1. SnZnNb6 (space group Cmmm): r2SCAN meta-GGA shear modulus 57.5 GPa, elastic modulus (E) 155 GPa, ν 0.35, theoretical density 8.63 g cm⁻³, bulk modulus (K) 168 GPa, universal anisotropy factor AU 2.3
2. Ta3VS6 (space group P6322): r2SCAN meta-GGA shear modulus 79.3 GPa, elastic modulus (E) 189 GPa, ν 0.19, theoretical density 7.40 g cm⁻³, bulk modulus (K) 100 GPa, universal anisotropy factor AU 0.10
3. NaBN2H6 (sodium hydrazinidoborane) (space group P2_1/c): r2SCAN meta-GGA shear modulus 7.7 GPa, elastic modulus (E) 20.1 GPa, ν 0.31, theoretical density 1.26 g cm⁻³, bulk modulus (K) 16.4 GPa, universal anisotropy factor AU 2.9
4. Co4La2Ge3As (space group P4mm): r2SCAN meta-GGA shear modulus 62.6 GPa, elastic modulus (E) 158 GPa, ν 0.26, theoretical density 7.78 g cm⁻³, bulk modulus (K) 108 GPa, universal anisotropy factor AU 0.28
5. NiAuGa (space group Cmcm): r2SCAN meta-GGA shear modulus 41.7 GPa, elastic modulus (E) 114 GPa, ν 0.36, theoretical density 12.4 g cm⁻³, bulk modulus (K) 135 GPa, universal anisotropy factor AU 0.75
6. AlAg3Sr3 (space group C2/m): r2SCAN meta-GGA shear modulus 13.5 GPa, elastic modulus (E) 35.7 GPa, ν 0.32, theoretical density 5.00 g cm⁻³, bulk modulus (K) 33.9 GPa, universal anisotropy factor AU 0.66
7. BaPd2BiAs (space group P21/m): r2SCAN meta-GGA shear modulus 21.7 GPa, elastic modulus (E) 59.1 GPa, ν 0.36, theoretical density 8.80 g cm⁻³, bulk modulus (K) 71.1 GPa, universal anisotropy factor AU 1.3
8. ScHf4Zr3 (space group Pmm2): r2SCAN meta-GGA shear modulus 54.0 GPa, elastic modulus (E) 137 GPa, ν 0.27, theoretical density 9.47 g cm⁻³, bulk modulus (K) 98.0 GPa, universal anisotropy factor AU 0.42
9. ZrMnSr2Se5 (space group Cmc2_1): r2SCAN+rVV10 shear modulus 23.8 GPa, elastic modulus (E) 60.3 GPa, ν 0.27, theoretical density 5.10 g cm⁻³, bulk modulus (K) 42.0 GPa, universal anisotropy factor AU 0.47
10. ZrTiCoIr (space group F-43m): r2SCAN meta-GGA shear modulus 66.9 GPa, elastic modulus (E) 179 GPa, ν 0.34, theoretical density 10.2 g cm⁻³, bulk modulus (K) 181 GPa, universal anisotropy factor AU 0.00
11. Zr7As2P2 (space group Imm2): r2SCAN meta-GGA shear modulus 66.1 GPa, elastic modulus (E) 171 GPa, ν 0.29, theoretical density 6.58 g cm⁻³, bulk modulus (K) 137 GPa, universal anisotropy factor AU 0.46
12. BaAgGa3 (space group I4mm): r2SCAN meta-GGA shear modulus 28.5 GPa, elastic modulus (E) 72.8 GPa, ν 0.28, theoretical density 6.57 g cm⁻³, bulk modulus (K) 54.1 GPa, universal anisotropy factor AU 0.41
13. ZnPd2Ba2 (space group Immm): r2SCAN meta-GGA shear modulus 13.5 GPa, elastic modulus (E) 36.3 GPa, ν 0.35, theoretical density 6.88 g cm⁻³, bulk modulus (K) 36.8 GPa, universal anisotropy factor AU 0.95
14. Dy2VO5 (space group P21/c): r2SCAN+U shear modulus 49.8 GPa, elastic modulus (E) 131 GPa, ν 0.32, theoretical density 7.05 g cm⁻³, bulk modulus (K) 107 GPa, universal anisotropy factor AU 2.2
15. langasite-type Zn3La3Ge2SbO14: r2SCAN meta-GGA shear modulus 38.8 GPa, elastic modulus (E) 105 GPa, ν 0.35, theoretical density 5.83 g cm⁻³, bulk modulus (K) 116 GPa, universal anisotropy factor AU 0.37
16. TaY3O7 (space group Cmcm): r2SCAN meta-GGA shear modulus 97.0 GPa, elastic modulus (E) 245 GPa, ν 0.26, theoretical density 6.41 g cm⁻³, bulk modulus (K) 172 GPa, universal anisotropy factor AU 0.06